DFT results

A (100) slab of BaAl2Te4 (P4/nbm, no. 125) (4.2-Å-thick slab) was studied in BEEF-vdW, where its ionisation energy equals 5.42 eV.
Within HSE12s, an isolated sheet of Bi2Sb4Se3Te6 (Cm, no. 8) (2 layers thick) (remark: doubtful) is found to have an ionisation energy of 5.27 eV.
A (001) slab of β-SrHN (11.1-Å-thick slab) was studied in SG4, where its ionisation energy equals 2.29 eV.
The (11-20) surface of SnHgS2 (R-3m) (7.3 Å film) was studied in PBEsol, where its ionisation energy equals 5.44 eV.
A (100) slab of CaO3 (Aea2, no. 41) (11.3-Å-thick slab) was studied in PBEsol+D3(BJ), where its ionisation energy equals 4.57 eV.
Within MS-PBEl, a (11-20) slab of BaMgBiH (P3m1, no. 156) (9.6-Å-thick slab) is found to have an ionisation energy of 4.06 eV.
Within r2SCAN+D4, a (100) slab of K4AgCl5 (I4, no. 79) (19.1-Å-thick slab) is found to have an ionisation energy of 5.46 eV.
Within MS1, a (110) slab of RbK2P (Fm-3m, no. 225) (14.0-Å-thick slab) is found to have an ionisation energy of 2.43 eV.
The Te_{Br} defect in a sheet of Sr2SeBr2 (on 1 of 14 sublattice sites) was studied in TASK, where its ionisation energy equals 6.43 eV.
An isolated sheet of orange HgI2 (I41/amd, no. 141) (2 layers thick) was studied in TASK, where its ionisation energy equals 6.68 eV.
Within HISS, a (11-20) slab of TlCoBiCl6 (P312, no. 149) (10.0-Å-thick slab) is found to have an ionisation energy of 7.96 eV.
Within r2SCAN, a film, in (11-20) orientation, of Ga4BP4Sb (about 8 Å thick, orientation given in the ordered crystal's axes, with nitrogen in place of the outermost phosphorus) is found to have an ionisation energy of 4.81 eV.